First-principles data

formula, symmetry, theory, remark, mean atomic volume [Å³ per atom]
AuIn5S4Se4, P-42m, PET-OMat-S (machine-learned potential), -, 28.5
Ta2Mn2IrRh3, Fmmm, DFT (r2SCAN), doubtful: it relaxed to a cell whose proportions differ from the given one's by over 8%, 14.8